Computed values

We ran r2SCAN on the (110) surface plane of Co₂InTa in #225 (8.6 Å film) and found that its surface energy is 2.22 J/m2.